According to r²SCAN, Hf2ZnB2 (space group Cmmm) has a B-p PDOS at E_F of 0.0313 per eV per atom of any kind.